Formula, Space group, Functional, Site-averaged ACBN0 Hubbard correction U for the p manifold of the anion with the highest electronegativity [eV]
nickel selenate, "Cmcm, no. 63", PBEsol with ACBN0's U's, 6.0